First-principles data

HSE06@PBE run on LuCsS2(11-20) surface (R-3m, No. 166), 7.9 Å thin film finished: calculated band gap Eg = 3.44 eV
MS2 run on D8₈ Mn5Si3, Co_Mn center (8-fold site), 10% Co-doped finished: electronic density of states near the Fermi level (within about 0.4 eV) = 0.569 states/eV per atom, spin polarization around the Fermi energy = -24.60 %, net μ_spin per cell = 24.94 μ_B, largest on-site spin moment = 3.053 μ_B
PBE run on Ni2FeMn (P4/mmm, No. 123), Cu_Ni center, 12.5% Cu-doped finished: cell length a = 2.621 Å, lattice parameter c = 6.946 Å, ⟨d⟩ from the doped site to its 12 NNs = 2.582 Å, lattice volume change on a per-atom basis = 0.661 %
HSE06+D3(BJ) run on orthorhombic zinc silicon nitride (Pna2_1, No. 33) finished: calculated band gap Eg = 4.67 eV
MEAM (force field) run on Fe3CoNi2 (C2/m), (010) surface, 3.6 Å film finished: E_surf = 2.07 J/m²
PET-OMat-S (machine-learned potential) run on InScN2 (R-3m, No. 166) finished: atomic volume = 12.3 Å3/atom
SevenNet-l3i5+D3(BJ) (machine-learned potential) run on Co2SiGe (P21) finished: formation energy = -0.53 eV per atom
PBEsol run on Ti2CN (P4/mmm), (110) surface, 10.6 Å film finished: average nearest-neighbor distance = 2.058 Å, film thickness measured between the outermost atomic centers = 8.616 Å, minimum interatomic distance = 1.980 Å
PBEsol run on TiTa2C3(10-10) surface (P-3m1, No. 164), 8.1 Å thin film finished: E_surf = 4.13 J/m²
RPBE run on SiO2 (silicon(IV) oxide) (P2_1, No. 4), (100) surface, 13.1 Å thin film finished: electron affinity = 4.68 eV [expt.: SiO2 (phase not stated): electron affinity 0.9 eV]
revPBE run on InSc2N3, film, in (001) orientation,, ~10 Å thick ({110} of the parent cubic lattice), outermost Sc replaced by Al finished: electron affinity = 4.54 eV
PBE+D3(BJ) run on Sb2S3 (diantimony trisulfide) (R-3m, No. 166), neutral V_Sb center, -0.5% biaxial strain in the (0001) plane, 35-atom supercell finished: mean outward displacement of first-shell atoms from the defect site = 0.049 Å, largest displacement of a host atom = 0.128 Å
BLYP run on Ga3As2Sb(100) surface (I-4m2, No. 119), 6.3 Å thin film finished: calculated band gap Eg = 0.26 eV
HSE06@PBE run on BiSb3Te5Se, ultrathin sheet (remark: doubtful) finished: VBM depth below vacuum = 5.15 eV
PBE run on InSc3Y2N6 (Cm, No. 8), neutral In_i center, pure-element reservoirs, 24-atom supercell (remark: doubtful: it includes the strain energy of another functional's geometry) finished: formation energy = 11.53 eV
PBE+D3(BJ) run on CdO (F-43m) (remark: doubtful: it includes the strain energy of another functional's geometry) finished: formation energy = -0.99 eV per atom [expt.: CdO (monteponite, Fm-3m): formation enthalpy -61.7 kcal/mol (298 K)]
HSE06 run on BN, O substituting for N in a sheet, 1 in 16 (remark: doubtful: the run may have ended in a false, metastable or unconverged electronic or spin state) finished: calculated widest gap in the density of states around EF = 5.751 eV, largest on-site spin moment = 0.000 μ_B
HSE06 run on AlGa2P2As (P3m1, No. 156), Si_P center (next to 3 Al and 1 Ga), site fraction 1/8 (remark: doubtful) finished: net μ_spin per cell = 0.000 μ_B, largest on-site spin moment = 0.000 μ_B
PBE run on TiZr2HfSi3Ge (Pm, No. 6) finished: formation energy = -0.81 eV per atom
LDA run on AlSc2Y2N5 (Cm, No. 8), Pb_Sc center (site 1 of 2), 25% Pb-doped (remark: doubtful: the moment doesn't fit the electron count, so bands are partly filled on this k-mesh) finished: net μ_spin per cell = 0.594 μ_B, largest on-site spin moment = 0.070 μ_B
PET-MAD-S 1.6+D3(BJ) (machine-learned potential) run on TiSn2S6 (C2/m) (remark: without LO-TO splitting) finished: ω_max(Γ) = 366 1/cm
PBE run on Cd2SeTe (P3m1, No. 156), neutral Te_Se center, 36-atom host supercell finished: mean outward displacement of first-shell atoms from the defect site = 0.129 Å, largest displacement of a host atom = 0.161 Å
PBE run on NiFe5 (Cmmm, No. 65) finished: spin polarization around the Fermi energy = -42.67 %, largest on-site spin moment = 2.707 μ_B
r²SCAN run on CoMoTi(010) surface (Ima2, No. 46), 8.8 Å thin film finished: vacuum work function = 3.60 eV
PBEsol run on MoCrW2O12 (Pmm2, No. 25) (remark: doubtful: the cell and its end members may not have kept one structure) finished: enthalpy of mixing ΔH_mix from the Pmma end members WMoO6 and WCrO6 = 12.73 meV per atom
PBEsol run on Bi2Sb4Te9, ultrathin sheet finished: formation energy = -0.12 eV per atom
HSE06@PBE run on YTeCl(11-20) surface (P6_3mc, No. 186), 8.5 Å thin film finished: VBM depth below vacuum = 5.79 eV
LDA run on cubic zirconium oxide sulfide, N_O center, site fraction 1/8 finished: cell length a = 5.620 Å, ⟨d⟩ from the doped site to its 3 NNs = 2.033 Å, lattice volume change on a per-atom basis = 0.112 %
HSE06@PBE run on ZrHfBr2Cl6 (P1, No. 1) finished: calculated band gap Eg = 4.71 eV
PBE0@PBE run on Zr3GeO8 (I-42m, No. 121) finished: calculated widest gap in the density of states around EF = 6.782 eV, calculated HOMO-LUMO gap = 6.782 eV
PBEsol run on Bi2Mg2Ca(11-20) surface (P-3m1, No. 164), 4.7 Å thin film finished: average nearest-neighbor distance = 2.939 Å, film thickness measured between the outermost atomic centers = 2.855 Å, minimum interatomic distance = 2.879 Å
PBEsol+D3(BJ) run on 2H-gallium(III) antimonide(10-10) surface, 7.5 Å thin film (remark: doubtful: it includes the strain energy of another functional's geometry) finished: E_surf = 0.72 J/m²